Compound; Space group; Method; Calculated band gap [eV]
InAl₂As₃ (indium aluminum arsenide); P3m1; PBEsol; 0.79